{"formula": "Ca2GeO4", "sg": "Pnma", "case": "La on Ca's site, site 4c at 0.22 0.25 0.49, in the growth that favours it most", "xc": "r2SCAN with HSE06 band edges", "energy of formation for net charge +1 with the electron chemical potential at the VBM [eV]": -3.39, "energy of formation for net charge -1 with the electron chemical potential at the VBM [eV]": 6.45}
{"formula": "monoclinic Ba2LaNbO6", "sg": "C2/m, monoclinic", "case": "titanium substituting for niobium (TiNb)", "xc": "r2SCAN with HSE06 band edges", "unpaired electron count at charge 0": 1, "unpaired electron count at charge -1": 0.00}
{"formula": "theta-Al2O3", "sg": "C2/m", "case": "Ga on Al's site next to N on O's site", "xc": "HSE06 hybrid DFT", "remark": "shallow levels aren't counted", "max. stable charge state [e]": 3, "lowest stable charge state [e]": -1}
{"formula": "Ba3V0.5P1.5O8", "sg": "R-3m, rhombohedral", "case": "configurationally random alloy", "xc": "r2SCAN meta-GGA", "mixing energy [meV atom⁻¹]": 1.2, "regular solution parameter Ω [eV per shared site]": 0.040, "crystal density [g/cm3]": 5.20, "relative volume of mixing ΔV_mix/V_Vegard [%]": 0.0}
{"formula": "SrCa5O6", "sg": "C2/m", "case": "Li on Ca's site, site 4h at 0 0.17 0.5", "xc": "r2SCAN with HSE06 band edges", "remark": "further charges may be stable", "unpaired electron count at charge 0": 1, "unpaired electron count at charge -1": 0.00}
{"formula": "rocksalt PbTe(210)", "case": "outermost layer half a plane of PbTe, subsurface PbTe, from the bulk band edges", "xc": "HSE06 hybrid DFT", "EA [eV]": 3.7, "expt.": "PbTe (Fm-3m): electron affinity = 4.6 eV"}
{"formula": "trigonal Mo2Se3S", "sg": "P3m1, trigonal", "case": "nitrogen substituting for sulfur (NS), in the growth regime where the defect forms most readily", "xc": "r2SCAN+rVV10 with HSE06 band edges", "energy of formation for net charge 0 with the electron chemical potential at the VBM [eV]": 1.67, "energy of formation for net charge -1 with the electron chemical potential at the VBM [eV]": 1.99}
{"formula": "tetragonal Hf2MnCo(100)", "sg": "P4/mmm, tetragonal", "case": "outermost layer half a plane of Hf, subsurface MnCo", "xc": "r2SCAN meta-GGA", "out-of-plane displacement of outer hafnium atoms (positive away from the slab centre) [Å]": -0.20}
{"formula": "tetragonal BaAgSeF", "sg": "P4/nmm, tetragonal", "case": "potassium substituting for barium (KBa)", "xc": "DD-RSH-CAM", "(-1/0) CTL above the VBM [eV]": 0.07, "(-1/0) CTL below the CBM [eV]": 2.94}
{"formula": "cubic Na3SbO3", "sg": "I-43m, cubic", "case": "carbon substituting for oxygen (CO)", "xc": "HSE06 hybrid DFT", "(+2/+3) CTL above the VBM [eV]": 0.52, "(+2/+3) CTL below the CBM [eV]": 3.56, "(+1/+2) CTL above the VBM [eV]": 0.88, "(+1/+2) CTL below the CBM [eV]": 3.21, "(0/+1) CTL above the VBM [eV]": 2.13, "(0/+1) CTL below the CBM [eV]": 1.95}
{"formula": "orthorhombic ZnMoTeO6", "sg": "P21212, orthorhombic", "xc": "r2SCAN+rVV10", "exfoliation energy normalised by in-plane area [meV/Å²]": 33.1, "exfoliation energy per atom [meV atom⁻¹]": 48, "monolayer ionization potential [eV]": 8.14}
{"formula": "tetragonal ZrGeO4(101)", "sg": "I41/a, tetragonal", "case": "outermost layer ZrO, subsurface O, from the bulk band edges", "xc": "HSE06 hybrid DFT", "VBM depth below vacuum [eV]": 7.5}